Calculated properties

Q: What does RPBE give for Ti diffusion along the coincidence interface of Ir(111) with O-terminated α-quartz SiO2(0001) (matched at 13:4 surface cells, rotated by 13.9°, SiO2 strained by -0.4% and -0.4%) (remark: the same calculation in r2SCAN missed its lab check; an idealized interface)?
A: The activation energy including any defect formation (along [-101]) is 1.87 eV, the activation energy including any defect formation (along [1-21]) is 1.87 eV, the activation energy in the easiest direction minus the bulk's is -2.29 eV and the activation energy in the easiest direction minus the bulk's, plus the segregation energy is -4.65 eV.